DFT results

[r2SCAN meta-GGA] CoAl₅ (P2/m), neutral Al-on-Co antisite defect, 36-atom cell, Al-rich (remark: doubtful: it includes the strain energy of another functional's geometry): formation energy = 0.09 eV
[GGA-PBEsol] ZnN2H4Se (P21), In substituting for Zn, 1 in 4: lattice constant a = 3.961 Å, lattice constant b = 6.601 Å, lattice constant c = 7.221 Å, mean distance from the doped site to its nearest neighbour = 2.355 Å, change in volume per atom = 5.848 %
[GGA-PBE] NbVN₂(11-20) surface (P3m1), 7.8 Å film: density of states within about 0.2 eV of the Fermi level = 0.560 states/eV per atom
[GGA-PBEsol] CsKAg4Cl4IBr (Pm), neutral O interstitial, 24-atom cell: largest shift of a host atom = 0.747 Å
[r2SCAN+D3(BJ)] Sb₄Se₃Te₃ (Cm), atomically thin sheet, 2 layers (remark: doubtful): ionization potential = 5.15 eV
[RPBE] InGaNAs(11-20) surface (R3m), 7.1 Å film: calculated smallest direct gap = 0.484 eV
[r2SCAN meta-GGA] HfPdSi(001) surface (Pnma), 7.5 Å film: surface energy = 2.52 J/m2
[PW91] Na₃Cl₂I (P-3m1), S on the I site, under +2.4% of biaxial strain in the (0001) plane (on the ordered crystal's own axes), 1 in 4: calculated widest gap near the Fermi level = 2.980 eV, calculated gap between filled and empty levels = 0.000 eV
[GGA-PBEsol] KTlBr₂(11-20) surface (P-3m1), 4.5 Å film: surface energy = 0.16 J/m2
[r2SCAN meta-GGA] VSb₂(101) surface (I4/mcm), 8.4 Å film: calculated band gap = 0.00 eV
[GGA-PBEsol] Ga₃AlIn₂N₆ (P31m): formation energy = -0.50 eV/atom
[DFT-LDA] VTiCN(11-20) surface (R3m), 7.3 Å film: density of states within about 0.2 eV of the Fermi level = 0.547 states/eV per atom
[GGA-PBE] A-type La₂O₃, N on the O site (6-fold site), 1 in 18 (remark: doubtful): largest spin moment on one atom = 0.780 μB
[MACE-MPA-0 (machine-learned potential)] β-Sn(110) surface, 8.2 Å film: surface energy = 0.46 J/m2 [expt.: Sn (I41/amd): mean surface energy 0.685 J/m² (in Sn vapour, wire stretching)]
[GGA-PBE] PbSnSe₂(11-20) surface (R-3m), 6.5 Å film: mean distance to the nearest neighbour = 2.938 Å, distance between the film's outermost nuclei = 4.115 Å, shortest distance between two atoms = 2.894 Å
[GGA-PBEsol] Al₂TaNbO₈ (P2): mean distance from Al to its 6 nearest neighbours = 1.915 Å
[PBE+D3(BJ)] AgPAsI(110) surface (Pmm2), 5.5 Å film: ionization potential = 4.75 eV
[r2SCAN+rVV10] W3MoSe4Te2S2 (Pm) (remark: doubtful: it includes the strain energy of another functional's geometry): energy of mixing from W3MoSe4Te4 and W3MoSe4S4 in the Pm structure = 15.84 meV/atom
[GGA-PBE] Co2FeSi (Fm-3m), (110) surface, 7.9 Å film (remark: doubtful): density of states within about 0.2 eV of the Fermi level = 0.593 states/eV per atom
[B3LYP] GeBiSbTe₄ (R3m) (remark: doubtful: the step to a band edge, which was taken from another method's bands, may not hold here): calculated smallest direct gap = 0.624 eV [expt.: GeBiSbTe4 (trigonal, R-3m): band gap 0.2 eV]
[r2SCAN meta-GGA] MoRe₂Se₄ (P1), W on the Re site (site 2 of 4), 1 in 8: lattice constant a = 6.752 Å, lattice constant b = 6.741 Å, lattice constant c = 6.721 Å, mean distance from the doped site to its 9 nearest neighbours = 2.625 Å, change in volume per atom = 0.383 %
[GGA-PBEsol] KAgIn₂Se₄ (I-4) (remark: doubtful: it relaxed to a cell whose proportions differ from the given one's by over 8%): formation energy = -0.54 eV/atom
[SevenNet-l3i5 (machine-learned potential)] Si3Ge9N16 (P1): bulk modulus = 171 GPa
[PET-OMat-S+D3(BJ) (machine-learned potential)] GaSb, neutral Sb monovacancy, 32-atom cell, Sb-rich: formation energy = 2.70 eV